- Ba2ScP2 (C2/c), As_{P} center, 1 in 12: r2SCAN density of states within about 0.4 eV of the Fermi energy 0.596 states/eV per atom
- W4MoSi10 (Immm), V_{Si}⁰ center (next to 1 Mo, 5 Si and 4 W), 30-atom cell: r2SCAN density of states within about 0.4 eV of the Fermi energy 0.313 states/eV per atom
- ZrNbAlC (P63mc): HSE06 density of states within about 0.4 eV of the Fermi energy 0.263 states/eV per atom
- Ba2As (Fm-3m), Ba_{As}⁰ center, 24-atom cell: r2SCAN density of states within about 0.4 eV of the Fermi energy 0.692 states/eV per atom
- Ca2LaIr (Pnma): PBEsol density of states within about 0.4 eV of the Fermi energy 0.814 states/eV per atom, Hill-averaged shear modulus G_H 20.85 GPa, isotropic Young's modulus in the Voigt–Reuss–Hill (VRH) scheme 52.42 GPa, ν_VRH 0.257, polycrystalline longitudinal elastic wave velocity v_l 3.309 km s⁻¹, transverse sound velocity v_t of the polycrystalline aggregate 1.891 km s⁻¹
- Sn2Si2CGe3 (Cmm2), P_{C} center (next to 4 Sn), 25% P: optB88-vdW density of states within about 0.4 eV of the Fermi energy 0.108 states/eV per atom
- HfTiAg2 (Cmm2): r2SCAN density of states within about 0.4 eV of the Fermi energy 0.540 states/eV per atom, Hill-averaged shear modulus G_H 54.10 GPa, isotropic Young's modulus in the Voigt–Reuss–Hill (VRH) scheme 142.0 GPa, ν_VRH 0.313, polycrystalline longitudinal elastic wave velocity v_l 4.423 km s⁻¹, transverse sound velocity v_t of the polycrystalline aggregate 2.309 km s⁻¹
- Zr2Nb2C3 (R-3m), V_{C}⁰ center (next to 6 Nb), 28-atom cell: HSE06 density of states within about 0.4 eV of the Fermi energy 0.350 states/eV per atom